Simulation summary

Task: estimate the DFT (r2SCAN) result for TaNiP2 in Pnma.
Answer: electrons per atom (filled shells, Ta 5d) 4.2, band centre from the Fermi level (filled shells, Ta 5d) -3.73 eV, electrons per atom (filled shells, Ni 3d) 8.8, band centre from the Fermi level (filled shells, Ni 3d) -2.83 eV, electrons per atom (filled shells, P 3p) 3.6 and band centre from the Fermi level (filled shells, P 3p) -4.82 eV

Q: What does r²SCAN+rVV10 give for C₁₂H₁₇Cl₂NO₄ in #2?
A: The distance to the next valence band is 0.05 eV.

Q: What does r²SCAN+rVV10 give for Bi₂Sb₂Po₃Se₃ in #160?
A: The mean Bader basin volume (Bi) is 25.7 Å³, the mean Bader basin volume (Sb) is 26.3 Å³, the mean Bader basin volume (Po) is 40.2 Å³ and the mean Bader basin volume (Se) is 30.9 Å³.

Q: What does DFT (r2SCAN) give for ZrBeSi in P63/mmc?
A: The states at the Fermi level is 0.14 per eV per atom.

Task: estimate the r²SCAN+rVV10 result for Mg3(PO4)2·8H2O in C2/c.
Answer: mean electron mass 0.55 electron masses

Task: estimate the DFT (r2SCAN) result for Y8CAs4S3 in R-3m.
Answer: resistivity times mean free path along worst axis 27.9 ×10⁻¹⁶ Ω m²

Q: What does DFT (r2SCAN) give for EuGa₂(SeO₃)₄ in #10?
A: The mean Bader charge (Eu) is 1.73 e, the mean Bader charge (Ga) is 2.06 e, the mean Bader charge (Se) is 2.09 e and the mean Bader charge (O) is -1.18 e.

Q: What does r²SCAN+rVV10 give for NaOsH₂Cl₈ in #12?
A: The field gradient Vzz (Na) is -0.39 ×10²¹ V/m², the field gradient's asymmetry (Na) is 0.34, the quadrupole coupling size (Na) is 0.989 MHz, the highest NQR line (Na) is 0.504 MHz, the field gradient Vzz (H) is 2.17 ×10²¹ V/m² and the field gradient's asymmetry (H) is 0.03.

Q: What does r²SCAN+U give for NiTcO₂ in #12?
A: The nearest neighbours (Ni–O) is 1.93 Å and the nearest neighbours (Tc–O) is 2.00 Å.

Q: What does DFT (r2SCAN) give for Ni4Rh4Cu in I4/mmm?
A: The colour CIELAB (L*) is 88, the colour CIELAB (a*) is 0.00, the colour CIELAB (b*) is 3 and the colour CIELAB (C*) is 3.

Q: What does r²SCAN shifted to the HSE06 gap give for Ca4Ti3O10 in I4/mmm?
A: The refractive index at 589 nm (across c) is 2.20 and the refractive index at 589 nm (along c) is 2.23.

Q: What does DFT (r2SCAN) give for KLi₂BN₂ in #139?
A: The electron density of states mass is 0.54 m_e, the effective density of conduction states at 300 K is 9.9e+18 per cm³, the distance to the next conduction band is 0.63 eV, the hole mass is 1.3 m_e, the hole density of states mass is 3.0 m_e and the effective density of valence states at 300 K is 1.3e+20 per cm³.

Task: estimate the r²SCAN+rVV10 result for SrPtSb₂ in #11.
Answer: volume 26.6 Å³ per atom

Task: estimate the DFT (r2SCAN) result for Nb₂MnRu in #123.
Answer: electrons per atom (filled shells, Nb 4d) 4.1, band centre from the Fermi level (filled shells, Nb 4d) -3.32 eV, electrons per atom (filled shells, Mn 3d) 5.9, band centre from the Fermi level (filled shells, Mn 3d) -2.38 eV, electrons per atom (filled shells, Ru 4d) 7.3 and band centre from the Fermi level (filled shells, Ru 4d) -3.48 eV

Q: What does hybrid DFT (HSE06) give for C₂H₄K₂N₂O₅ in #14?
A: The computed band gap is 4.50 eV.

Task: estimate the DFT (r2SCAN) result for Hf10Ga6C in P-31m.
Answer: colour CIELAB (L*) 75, colour CIELAB (a*) -1, colour CIELAB (b*) 6 and colour CIELAB (C*) 6